First-principles data

tetragonal CsNa2S4Ta (I-42m), (100)-oriented surface, 14.4 Å slab | LDA | calculated VBM–CBM gap 2.22 eV